Within transition-state theory on optB88-vdW//r²SCAN+rVV10, the reaction C5H15N2Si* + H* → CH4 + C4H12N2Si* at a full inhibitor layer of tris(dimethylamino)(methyl)silane (bound by SiMe(NMe2)3 + H* → SiC5H15N2* + C2H7N; 1.4 per nm²) on amorphous SiO2 with 4.1 OH per nm² (1.45 nm² cell) (remark: r2SCAN+rVV10 missed its lab check on layers' densities and losses; one patch of a glass that a learned potential made; the saddle may be that of another motion; the slab has a lower form) is found to have a log10(net TOF / s⁻¹) at 150 °C, without competing reactions of -16.6, a log10(net TOF / s⁻¹) at 250 °C, without competing reactions of -10.7, a log10(net TOF / s⁻¹) at 350 °C, without competing reactions of -6.8 and a log10(net TOF / s⁻¹) at 450 °C, without competing reactions of -3.9.